DFT results

Within PBEsol at r2SCAN's lattice, the aluminum–vacancy complex (Al(Y)–V(O)) in bixbyite Y2O3 (defect charge +2, C1 point symmetry) (remark: the structure may be metastable in r2SCAN) is found to have a ⟨d(Al–O)⟩ over 4 O neighbors of the defect Al of 1.848 Å.